Simulation summary

HfO2 in Pca21, F on O's site, on the O site with 3 Hf neighbours at a mean 2.10 Å, net spin 0 μB at charge +1 and 1 μB at charge 0
functional: r2SCAN
remark: one charge is never the lowest (negative U); from an extrapolated curve; such values missed their lab check
relaxation energy (charge 0, from the geometry of charge +1): 0.71 eV
Huang Rhys factor (charge 0, from the geometry of charge +1): 20